DFT results

[HSE06] Be3HgZn3Se7 [R3m]: V/N = 21.2 Å³/atom
[mBJ] CoNb2O6 [C2/m]: net magnetic moment μ = 0.33 μB per atom